Computed values

| Compound | Space group | System | Theory | Remark | Surface energy [J/m2] |
|---|---|---|---|---|---|
| HgZnO2 | R-3m | (11-20) face, 4.8 Å thick film | r²SCAN | - | 0.56 |
| In4SnTe5 | I4/mmm | (100) surface, 8.8 Å film | PET-OMAD-S (machine-learned potential) | - | 0.32 |
| lanthanum iron oxide (LaFeO3) | R-3c | (11-20) face, 8.2 Å thick film | GGA-PBEsol | - | 0.94 |
| Ti2FePt | P4/mmm | (110) face, 6.0 Å thick film | GGA-PBEsol | - | 2.30 |
| LaNiAgSi2 | P4/nmm | (100) surface, 4.2 Å film | vdW-DF3-opt1 | doubtful: it includes the strain energy of another functional's geometry | 1.51 |
| MgTb | Pm-3m | (110) face, 8.0 Å thick film | GGA-PBEsol | - | 0.97 |
| KBiO2 | C2/c | (100) surface, 9.6 Å film | HSE | - | 0.43 |
| SrTcO3 | C2/m | (100) face, 6.1 Å thick film | SOGGA | doubtful: it includes the strain energy of another functional's geometry | 0.47 |
| TiMo | Pmmn | (100) face, 6.6 Å thick film | HSE | doubtful: it includes the strain energy of another functional's geometry | 2.56 |
| Sc3ZnAl2 | P4/mmm | (110) face, 9.3 Å thick film | HSE | doubtful: it includes the strain energy of another functional's geometry | 1.40 |
| InBi | P4/nmm | (101) surface, 13.8 Å film | HSE | doubtful: it includes the strain energy of another functional's geometry | 0.32 |
| Ca2MnBiO6 | C2/m | (010) surface, 8.3 Å film | GGA-PBEsol | not the ground state | 0.99 |